Computed values

## LiMgN (Pnma)
DFT-r2SCAN results
electron mass (along a): 0.35 m_e
electron mass (along b): 0.38 m_e
electron mass (along c): 0.45 m_e

## orthorhombic SrLa2SnN4 (#63)
DFT-r2SCAN results
electron mass (along a): 0.23 m_e
electron mass (along c): 0.32 m_e
electron mass (along b): 0.67 m_e

## tetragonal Rb2EuMgBi2 (#115)
r2SCAN+rVV10 results
electron mass (in the ab plane): 0.38 m_e
electron mass (along c): 0.47 m_e

## monoclinic AuSiAs (#5)
DFT-r2SCAN results
electron mass (at 2° from [10−1]): 0.25 m_e
electron mass (at 9° from [101]): 0.35 m_e
electron mass (along b): 0.54 m_e

## GaAmO3 (P63/mmc)
DFT-r2SCAN results
electron mass (in the ab plane): 0.36 m_e
electron mass (along c): 0.89 m_e

## EuGeN2 (I-42d)
DFT-r2SCAN results
electron mass (in the ab plane): 0.33 m_e
electron mass (along c): 0.31 m_e

## monoclinic CaSnI4 (#12)
r2SCAN+rVV10 results
electron mass (along b): 0.24 m_e
electron mass (at 10° from the normal to the ab plane): 0.59 m_e
electron mass (at 10° from a): 1.6 m_e

## trigonal CsLiPbF6 (#149)
DFT-r2SCAN results
electron mass (in the ab plane): 1.2 m_e
electron mass (along c): 1.7 m_e

## monoclinic C3H4N4O2 (#14)
r2SCAN+rVV10 results
electron mass (along b): 3.3 m_e
electron mass (at 4° from the normal to the ab plane): 18 m_e

## orthorhombic Cs2PuO3 (#36)
DFT-r2SCAN results
electron mass (along c): 36 m_e

## RaCrP2O7 (P-1)
r2SCAN+U results
electron mass (along a): 17 m_e

## monoclinic Ti2CoRhBi2 (#6)
DFT-r2SCAN results
electron mass (at 2° from a): 1.7 m_e
electron mass (along b): 2.3 m_e
electron mass (at 2° from the normal to the ab plane): 7.7 m_e

## monoclinic BiNb3O9 (#11)
DFT-r2SCAN results
electron mass (along b): 0.62 m_e
electron mass (at 21° from c): 1.9 m_e
electron mass (at 21° from the normal to the bc plane): 4.3 m_e

## tetragonal Ba2CeUO6 (#87)
r2SCAN+U results
electron mass (in the ab plane): 2.2 m_e
electron mass (along c): 3.0 m_e

## triclinic C3H14FInN2O6P2 (#2)
r2SCAN+rVV10 results
electron mass (at 9° from a): 0.89 m_e
electron mass (at 13° from b): 2.1 m_e
electron mass (at 3° from the normal to the ab plane): 12 m_e

## trigonal AgBiCoF6 (#163)
r2SCAN+U results
electron mass (in the ab plane): 1.2 m_e
electron mass (along c): 1.7 m_e

## monoclinic Li4FeRuO6 (#5)
r2SCAN+U results
electron mass (along b): 2.1 m_e
electron mass (along a): 2.1 m_e

## triclinic Tl4HfS4 (#2)
r2SCAN+rVV10 results
electron mass (at 11° from c): 0.47 m_e
electron mass (at 15° from [1−10]): 0.62 m_e
electron mass (at 29° from the normal to the bc plane): 2.4 m_e

## monoclinic CuTi2O5 (#15)
DFT-r2SCAN results
electron mass (along b): 4.2 m_e
electron mass (at 10° from c): 6.5 m_e
electron mass (at 10° from the normal to the bc plane): 27 m_e

## K2NHS2O7 (P21/c)
DFT-r2SCAN results
electron mass (at 2° from a): 0.78 m_e
electron mass (at 2° from the normal to the ab plane): 1.1 m_e
electron mass (along b): 4.8 m_e

## monoclinic Zn2AsPO7 (#8)
DFT-r2SCAN results
electron mass (at 11° from [101]): 0.38 m_e
electron mass (along b): 0.41 m_e
electron mass (at 9° from [10−1]): 0.43 m_e

## orthorhombic LaBi2TaO7 (#74)
DFT-r2SCAN results
electron mass (along a): 0.34 m_e
electron mass (along c): 1.4 m_e
electron mass (along b): 3.0 m_e

## orthorhombic Nb2Te3O11 (#18)
DFT-r2SCAN results
electron mass (along a): 2.7 m_e
electron mass (along b): 19 m_e

## monoclinic Na2AcScTe4 (#10)
r2SCAN+rVV10 results
electron mass (along b): 0.45 m_e
electron mass (at 11° from the normal to the bc plane): 0.72 m_e
electron mass (at 11° from c): 1.6 m_e

## monoclinic Ag3US4 (#13)
DFT-r2SCAN results
electron mass (along b): 8.6 m_e
electron mass (at 3° from [10−1]): 9.8 m_e
electron mass (along [101]): 12 m_e

## orthorhombic Rb4Cu2BiAs (#38)
r2SCAN+rVV10 results
electron mass (along a): 0.25 m_e
electron mass (along c): 0.28 m_e
electron mass (along b): 0.37 m_e

## Tl3La2BiSe6 (C2/m)
r2SCAN+rVV10 results
electron mass (along [10−1]): 0.13 m_e
electron mass (at 5° from [101]): 0.42 m_e
electron mass (along b): 0.54 m_e

## orthorhombic AsCl3 (#19)
r2SCAN+rVV10 results
electron mass (along b): 0.74 m_e
electron mass (along a): 1.2 m_e
electron mass (along c): 4.5 m_e

## C14H13F3O5 (P-1)
r2SCAN+rVV10 results
electron mass (at 9° from b): 2.3 m_e
electron mass (at 2° from a): 6.6 m_e
electron mass (at 2° from the normal to the ab plane): 30 m_e

## monoclinic C10H14CuIS2 (#12)
r2SCAN+rVV10 results
electron mass (along a): 2.3 m_e
electron mass (along b): 2.5 m_e
electron mass (normal to the ab plane): 43 m_e

## triclinic C13H6F5N (#2)
r2SCAN+rVV10 results
electron mass (at 5° from [011]): 0.75 m_e
electron mass (at 14° from [01−1]): 1.9 m_e
electron mass (at 3° from the normal to the bc plane): 6.8 m_e

## tetragonal CaMn6SiO12 (#142)
r2SCAN+U results
electron mass (in the ab plane): 2.7 m_e
electron mass (along c): 3.6 m_e